a shorted capacitor of tetragonal (P42/nmc) HfO2 (100) between Ta-ended TaN(111) electrodes, 8 cation planes thick, clamped to the polar phase's lattice, pseudocubic indices, fourfold axis in the plane along the polar phase's long axis, rock-salt TaN strained to fit the film, abrupt single-domain model by LDA on r2SCAN+rVV10 geometries (remark: not checked against measurements; an electrode reconstructed; an electrode reconstructed in the reference capacitor) -> energy relative to the same capacitor with a polar film 108 meV per formula unit, part of the energy relative to the polar capacitor that comes from the two interfaces and the field 0.27 J/m²
Hf0.5Zr0.5O2(100) thin-film capacitor (tetragonal P42/nmc polymorph) with Ta-terminated TaN(111) electrodes at zero bias (short circuit), 8 cation planes thick, ordered alloy, clamped to the polar phase's lattice, pseudocubic indices, fourfold axis in the plane along the polar phase's long axis, rock-salt TaN strained to fit the film, abrupt single-domain model by PBEsol with a finer k-mesh on r2SCAN+rVV10 geometries (remark: not checked against measurements; some inner layers became distorted; an electrode reconstructed; an electrode reconstructed in the reference capacitor) -> energy relative to the same capacitor with a polar film 19 meV per formula unit
a shorted capacitor of tetragonal (P42/nmc) ZrO2 (100) between Ta-ended TaN(111) electrodes, 8 cation planes thick, clamped to the polar phase's lattice, pseudocubic indices, fourfold axis in the plane along the polar phase's long axis, rock-salt TaN strained to fit the film, abrupt single-domain model by PBEsol on r2SCAN+rVV10 geometries (remark: not checked against measurements; an electrode reconstructed; an electrode reconstructed in the reference capacitor) -> energy relative to the same capacitor with a polar film 5 meV per formula unit